Computed values

With B3LYP-D4/C-PCM, we obtain for the intermediate in the aqueous cleavage of the Si-H bond of Si(GeH3)(SiH3)(OH)-H (a cluster model of SiGe) by HF (3 further explicit waters, etchant at 1 mol/L, associative path; at this point: adduct) a Si-H distance (bond to the leaving group) of 1.489 Å, a Si-F distance (new bond) of 1.785 Å and an angle between the new bond and the bond to the leaving group of 89 degrees.

With CCSD(T)//ωB97X-D3(BJ), we obtain for gaseous PH2Cl (name: chlorophosphine) (remark: not checked against measurements) an adiabatic ionization energy of 9.68 eV, an adiabatic electron affinity of 0.63 eV and an anion vertical detachment energy of 2.37 eV.